Simulation summary

the reaction CH3C(O)O* → CH2C(O)O* + H* on Ir(100) was studied in optB88-vdW//rev-vdW-DF2 (remark: the same calculation in rev-vdW-DF2 missed its lab check), where its activation barrier relative to the adsorbed reactant equals 1.02 eV.
Within rev-vdW-DF2, the reaction Al(Me-amd)(C2H5)2* → Al(Me-amd)(C2H5)* + C2H5* on Al-terminated NiAl(100) (Me-amd: N,N'-dimethylacetamidinate) (remark: this method missed its lab check; a bond is so stretched that an adsorbate may be little more than its pieces) is found to have an activation barrier relative to the adsorbed reactant of 0.51 eV.
Within RPBE//rev-vdW-DF2, the decomposition of SiHCl3* to SiHCl2* + Cl* over Co/Si-terminated CoSi(100) in the presence of coadsorbed PF3 (4.3 nm⁻²) (in-plane cell area 1.17 nm²) (remark: an adsorbed state may be short-lived; the saddle has no imaginary mode on a rigid slab; an earlier saddle may be higher; the reactant is unbound in this method, so this means little) is found to have an activation barrier relative to the adsorbed reactant of 2.57 eV.
MoCl4(ads) → MoCl3(ads) + Cl(ads) on Si-terminated Mo3Si(110) at an Cl precoverage of 7.4 nm⁻² (in-plane cell area 1.35 nm²) was studied in optB88-vdW//rev-vdW-DF2 (remark: the same calculation in rev-vdW-DF2 missed its lab check on clean surfaces' barriers; the layer rearranges into a higher form than its reference, and a lower one may exist), where its activation barrier relative to the adsorbed reactant equals 0.27 eV and its change in transition-state energy from the clean surface, with both energies relative to the gas equals 2.85 eV.
H abstraction from CH3OH* to give CH2OH* and H* on Mo(321) bearing 1.2 PhEt per nm² (1.67 nm² cell, PhEt: ethylbenzene) was studied in RPBE//rev-vdW-DF2, where its activation barrier relative to the adsorbed reactant equals 0.83 eV and its activation barrier for the back reaction starting from separately adsorbed products equals 1.42 eV.
the reaction Ru(MeCp)2* → Ru(cyclo[C(CH2)CHCHCHCH])(MeCp)* + H* on Ru(0001) precovered with 1.3 (MeCp) per nm² (1.59 nm² cell) was studied in rev-vdW-DF2 (remark: this method missed its lab check on clean surfaces' barriers), where its activation barrier relative to the adsorbed reactant equals 0.63 eV and its change in transition-state energy from the clean surface, with both energies relative to the gas equals 0.50 eV.
the reaction Cu(hfac)(vtms)* → Cu(vtms)* + hfac* on Al-terminated θ-CuAl2(001) precovered with 1.6 CH3CH(CH2)CH3 per nm² (1.83 nm² cell, hfac: hexafluoroacetylacetonate, vtms: vinyltrimethylsilane, SiC5H12) was studied in optB88-vdW//rev-vdW-DF2 (remark: the same calculation in rev-vdW-DF2 missed its lab check on clean surfaces' barriers; the layer has a lower arrangement that the search missed), where its activation barrier relative to the adsorbed reactant equals 0.20 eV and its apparent activation energy relative to the gas-phase reactant equals -3.89 eV.
the reaction AlH(N(CH3)2)2* → AlH(N(CH3)2)* + N(CH3)2* on Al-terminated D023-ZrAl3(110) was studied in rev-vdW-DF2 (remark: this method missed its lab check), where its activation barrier relative to the adsorbed reactant equals 0.88 eV and its apparent activation energy relative to the gas-phase reactant equals -2.17 eV.
bond scission in Co(CO)3(NO)* to give Co(CO)3* and NO* on Si-terminated CoSi2(111) with a pre-existing Co adlayer of 5.4 atoms per nm² (in-plane cell area 1.12 nm²) was studied in rev-vdW-DF2 (remark: this method missed its lab check on clean surfaces' barriers; an adsorbed state may be short-lived; it may split as it lands), where its activation barrier relative to the adsorbed reactant equals 0.75 eV.
Within rev-vdW-DF2, AlH–acac bond cleavage in AlH(acac)*, leaving AlH* and acac*, on Pt(111) (acac: acetylacetonate) (remark: this method missed its lab check; a pose with a barely broken bond is lower; DFT didn't follow the whole path) is found to have an activation barrier relative to the adsorbed reactant of 1.38 eV.
Within optB88-vdW//rev-vdW-DF2, Al(CH3CH(CH2)CH3)2F* decomposition to Al(CH3CH(CH2)CH3)F* and CH3CH(CH2)CH3* on the Al-terminated (10-11) surface of Ni2Al3 (remark: the same calculation in rev-vdW-DF2 missed its lab check) is found to have an activation barrier relative to the adsorbed reactant of 0.55 eV and an apparent activation energy relative to the gas-phase reactant of -1.77 eV.
Within r²SCAN+rVV10//rev-vdW-DF2, Al(CH3)I2* → AlI2* + CH3* on the Al/Cu-terminated η2-CuAl(001) surface, indexed with b < c < a (remark: the same calculation in rev-vdW-DF2 missed its lab check) is found to have an activation barrier relative to the adsorbed reactant of 0.62 eV and an apparent activation energy relative to the gas-phase reactant of -1.76 eV.
Within RPBE//rev-vdW-DF2, the surface reaction Al(Me-amd)(CH3)(ads) → Al(Me-amd)(ads) + CH3(ads) on RuAl(110) (Al/Ru termination) (Me-amd: N,N'-dimethylacetamidinate) (remark: the top lies below the separated reactants or products) is found to have an activation barrier relative to the adsorbed reactant of -0.21 eV.
Ta(HN(CH3)2)(NH)* → Ta(NH)* + HN(CH3)2* on the N-terminated ε-TaN(10-11) surface was studied in rev-vdW-DF2 (remark: this method missed its lab check), where its activation barrier relative to the adsorbed reactant equals 0.80 eV.
Within r²SCAN+rVV10//rev-vdW-DF2, the Nb(CH3)3Cl2* → Nb(CH2)(CH3)2Cl2* + H* step on Si-terminated NbSi2(10-12) at a CH3 precoverage of 6.5 nm⁻² (in-plane cell area 1.53 nm²) (remark: the same calculation in rev-vdW-DF2 missed its lab check on clean surfaces' barriers; the surface itself rearranges; the barrier may be far too high, as the path may not begin at the reactant's lowest pose; the saddle has no imaginary mode on a rigid slab; the layer rearranges into a higher form than its reference, and a lower one may exist; may include a further rebuilding of the surface) is found to have an activation barrier relative to the adsorbed reactant of 1.20 eV.
Within RPBE//rev-vdW-DF2, the breakup of surface-bound SiH2Br2 into an adsorbed SiHBr2 fragment and one hydrogen adatom on the scandium/silicon-terminated (010) face of ScSi (c the shortest axis, b the longest) (remark: an adsorbate has partly split; it probably has a faster way to split; further bonds break past the saddle) is found to have an activation barrier relative to the adsorbed reactant of 0.65 eV.
Within rev-vdW-DF2, the dissociation of Ti(CH3)Cl3* into Ti(CH2)Cl3* and H* on the Si-terminated C54 TiSi2(111) surface precovered with 10.3 Cl atoms/nm² (in-plane cell area 1.36 nm²) (remark: this method missed its lab check on clean surfaces' barriers; the surface itself rearranges; the layer rearranges into a lower form than its reference; it may split as it lands; the layer has a lower arrangement that the search missed; counts from the reactant's rearranged layer; the top may be too high, as its layer is in a higher form than the reactant's; may include a further rebuilding of the surface) is found to have an activation barrier relative to the adsorbed reactant of 1.86 eV.
the reaction Sc(Me-amd)3* → Sc(Me-amd)2* + Me-amd* on Al/Sc-terminated Al3Sc(111) precovered with 2.5 CH3CH(CH2)CH3 per nm² (2.03 nm² cell, Me-amd: N,N'-dimethylacetamidinate) was studied in RPBE//rev-vdW-DF2 (remark: the reactant is unbound in this method, so this means little), where its activation barrier relative to the adsorbed reactant equals 0.95 eV.
the reaction Rh(acac)(CO)2* → Rh(acac)(CO)* + CO* on Rh(211) precovered with 5.6 Al per nm² (1.78 nm² cell, acac: acetylacetonate) was studied in RPBE//rev-vdW-DF2 (remark: it may split as it lands), where its activation barrier relative to the adsorbed reactant equals 0.40 eV.
Within rev-vdW-DF2, the reaction Si3H8* → SiH3SiHSiH3* + H* on Si-terminated tetragonal WSi2(112) precovered with 8.0 Cl per nm² (1.24 nm² cell) (remark: this method missed its lab check on clean surfaces' barriers; the surface itself rearranges; the layer rearranges into a lower form than its reference; the layer has a lower arrangement that the search missed; counts from the reactant's rearranged layer; the top may be too high, as its layer is in a higher form than the reactant's; may include a further rebuilding of the surface) is found to have an activation barrier relative to the adsorbed reactant of 1.57 eV.
the reaction MoH2Cp2* → MoHCp2* + H* on Si-terminated tetragonal MoSi2(112) precovered with 4.8 I per nm² (1.65 nm² cell) was studied in rev-vdW-DF2 (remark: this method missed its lab check on clean surfaces' barriers; the surface itself rearranges; the layer rearranges into a higher form than its reference, and a lower one may exist), where its activation barrier relative to the adsorbed reactant equals 0.58 eV.
the reaction HfNF* → HfN* + F* on Hf/N-terminated HfN(100) was studied in rev-vdW-DF2 (remark: this method missed its lab check), where its activation barrier relative to the adsorbed reactant equals 1.11 eV.
Within RPBE//rev-vdW-DF2, the reaction Rh(CH2CHCH2)(CO)2* → Rh(CH2CHCH2)(CO)* + CO* on Si-terminated MnP-type RhSi(011) (axes b < a < c) precovered with 7.6 I per nm² (in-plane cell area 1.58 nm²) (remark: an adsorbed state may be short-lived; the reactant is unbound in this method, so this means little) is found to have an activation barrier relative to the adsorbed reactant of 1.17 eV.
the decomposition of SiH3CH3* to SiH2CH3* + H* over Ni/Si-terminated NiSi(111) in the presence of coadsorbed PF3 (2.6 nm⁻²) (in-plane cell area 1.16 nm²) was studied in RPBE//rev-vdW-DF2 (remark: the reactant is unbound in this method, so this means little), where its activation barrier relative to the adsorbed reactant equals 0.68 eV.